Computed values

- Ti4WIr3 (321) [Im-3m, No. 229]: r²SCAN E_surf 2.61 J/m2
- Li3DyPd8Sn4 [P4/mmm, No. 123]: r²SCAN formation energy -0.69 eV atom⁻¹
- RuNbO4 (201) [C2/m, No. 12]: r²SCAN WF 4.98 eV
- InGa2N3 [Cmc2_1, No. 36]: r2SCAN+rVV10 modulus of rigidity (G) 90 GPa, modulus of elasticity 231 GPa
- Ni3Cu [Pm-3m, No. 221]: r²SCAN bulk modulus K 206 GPa
- V6OsSi [Pm-3]: r²SCAN bulk modulus K 231 GPa
- Hg4SiSe6 (010) [Cc, No. 9]: r2SCAN+rVV10 E_surf 0.35 J/m2
- Sc6Rh5 [Immm, No. 71]: r²SCAN total magnetic moment per atom 0.00 μB per atom